Calculated properties

According to rMS-RPBEl, YCrNi4 (F-43m) has an average volume per atom of 14 Å³/atom.
According to vdW-DF2, BaBi$_{2}$O$_{4}$ (R$\bar{3}$m, no. 166) (remark: without LO-TO splitting) has a highest phonon wavenumber at q = 0 (without LO–TO splitting) of 597 cm-1.
At the MACE-MPA-0 (machine-learned potential) level, Ti$_{4}$CoAg (P4/mmm, no. 123) shows an average volume per atom of 16 Å³/atom.
According to vdW-DF2, Ga4GeSb2Se (I-42m) has a Hill shear modulus of 21.79 GPa, a VRH Young's modulus of 53.72 GPa, an elastic modulus C$_{11}$ of 54.36 GPa, an elastic modulus C$_{12}$ of 23.31 GPa, an elastic modulus C$_{13}$ of 22.70 GPa and an elastic modulus C$_{33}$ of 55.34 GPa.
At the PET-OMat-S (machine-learned potential) level, Nb$_{3}$Ti$_{2}$Mo$_{2}$ (R$\bar{3}$m, no. 166) shows a Hill shear modulus of 26.88 GPa, a VRH Young's modulus of 76.42 GPa, an elastic modulus C$_{11}$ of 195.7 GPa, an elastic modulus C$_{12}$ of 147.7 GPa, an elastic modulus C$_{13}$ of 139.4 GPa and an elastic modulus C$_{33}$ of 222.1 GPa.
At the SOGGA level, Ti$_{2}$SbBi (R$\bar{3}$m, no. 166) shows a D(E) averaged from about 0.2 eV below to about 0.2 eV above E$_{F}$ of 0.828 states/eV per atom and a Fermi-surface average of v$_{F}$ of 2.509 10⁵ m/s.
According to vdW-DF-cx, SbIr$_{7}$ (Fm$\bar{3}$m, no. 225) (remark: doubtful: it includes the strain energy of another functional's geometry) has a formation energy per atom of 0.1 eV atom⁻¹.
At the vdW-DF3-opt1 level, PrMo2Si2C (P4/mmm) (-2.25% biaxial strain in the (001) plane) shows a D(E) averaged from about 0.2 eV below to about 0.2 eV above E$_{F}$ of 0.541 states/eV per atom, an energy difference ΔE with respect to the unstrained lattice of 23.54 meV per atom and an average of the two in-plane principal stresses (tension taken as positive) of -10.68 GPa.